DFT results

monoclinic CaTiF5 (calcium titanium fluoride) [C2/c, No. 15] | HISS (remark: doubtful) | calculated largest spacing between adjacent energy levels near the Fermi level 4.835 eV
orthorhombic Br1 Cl1 [Cmcm, No. 63], neutral H_i, supercell size: 32 atoms | r²SCANh | calculated largest spacing between adjacent energy levels near the Fermi level 1.184 eV | calculated electronic gap between occupied and empty levels 0.739 eV | total spin moment per cell 1 μB | largest atomic spin magnetic moment 0.240 μB
ilmenite-type NiTiO3, Y_Ti, 1-in-8 replacement | rMS-RPBEl (remark: not the ground state) | calculated largest spacing between adjacent energy levels near the Fermi level 1.500 eV | calculated electronic gap between occupied and empty levels 0.000 eV
tetragonal Ga2 Se2 Te1 [I4_1md, No. 109] | DFT-LDA | calculated largest spacing between adjacent energy levels near the Fermi level 1.560 eV | calculated electronic gap between occupied and empty levels 1.560 eV